DFT results

| Compound | Space group | Case | Functional | Remark | 3D migration barrier [eV] | E_saddle,max (solute hops) − E_min (solute–vacancy pair) [eV] | Eb(solute–vacancy), with Eb > 0 for attraction [eV] |
|---|---|---|---|---|---|---|---|
| Nb | Im-3m | Cd migration by the vacancy mechanism, on Nb's site, paired with a vacancy of Nb | optB86b-vdW on r2SCAN geometries | not checked against measurements | 0.68 | 0.62 | 0.24 |